Calculated properties

According to rev-vdW-DF2, orthorhombic BrCl in Cmcm, no. 63 has a theoretical least direct gap of 1.70 eV.